compound & space group & case & method & remark & formation energy E$_f$ [eV] \\
\hline
Pt3Ni3Ge4 & Amm2 & neutral Ge vacancy (next to 4 Ni and 4 Pt), 30-atom cell, from the pure elements & AM05 & doubtful: it includes the strain energy of another functional's geometry & 2.19 \\